Computed values

According to r2SCAN, an ordered substitutional alloy with Pb occupying 1/16 of the Cu sites in Cu [Fm-3m, cubic] (neutral Cu15Pb cell of symmetry Im-3m, in tension along [110], other stresses relaxed) has a length of the most stretched Cu–Cu bond at 7.5% tensile strain of 2.748 Å and a length of the most stretched Cu–Cu bond at 10% tensile strain of 2.844 Å.